- monoclinic FrGaS2 [#15]: hybrid DFT (HSE06) effective mass of electrons 0.28 m₀
- monoclinic ordered Mg0.25Cd0.75S0.5Te0.25Se0.25 [#8]: rMGGAC effective mass of electrons 0.22 m₀
- kesterite Li2CuPS4: TASK effective mass of electrons 1.41 m₀
- LuScGe2O7 [C2]: DFT (PBEsol) effective mass of electrons 0.45 m₀
- Al2CTe [I-42d]: DFT (PBEsol) effective mass of electrons 0.29 m₀
- monoclinic In3Ga3Sb2P4 [#8]: DFT (r2SCAN) effective mass of electrons 0.08 m₀
- CaIn2O4 [Fd-3m]: DFT (r2SCAN) effective mass of electrons 0.32 m₀
- Sr6Te2S3Se [C2]: DFT (PBEsol) (remark: doubtful) effective mass of electrons 0.38 m₀